Computed values

The Mg-Y pair (Mg_Hf–Y_Hf) in m-hafnium oxide (q = 0, S = 1/2, approximately C1 symmetry) was studied in HSE, where its total net spin on hafnium atoms equals -0.02 electrons, its total net spin on magnesium atoms equals 0.00 electrons, its total net spin on oxygen atoms equals 1.01 electrons and its total net spin on yttrium atoms equals 0.00 electrons.

The La-vacancy pair (La_Hf–V_O) in hafnium silicate (HfSiO4) in I4_1/amd, tetragonal (q = -2, S = 1/2, approximate Cs symmetry) was studied in DD-PBE0 on HSE06 geometries, where its total net spin on hafnium atoms equals 0.42 electrons, its total net spin on lanthanum atoms equals 0.16 electrons, its total net spin on oxygen atoms equals 0.25 electrons and its total net spin on silicon atoms equals 0.16 electrons.

The Mg-Y pair (Mg_Hf–Y_Hf) in HZO (HfZrO4) in Pc, monoclinic (ferroelectric orthorhombic phase with alternating (001) planes of Hf and Zr, q = 0, S = 1/2, near-C1 symmetry) was studied in PBEsol on HSE06 geometries (remark: a lower, rearranged state exists), where its total net spin on hafnium atoms equals 0.00 electrons, its total net spin on magnesium atoms equals 0.00 electrons, its total net spin on oxygen atoms equals 1.02 electrons, its total net spin on yttrium atoms equals 0.00 electrons and its total net spin on zirconium atoms equals -0.02 electrons.